Compound  Case  Method  Work function φ [eV]
YPd6Zn5  (010)-oriented slab, ~12 Å slab cut parallel to {110} of the tetragonal parent structure, with Ni occupying the outermost Pd sites  PBEsol  4.47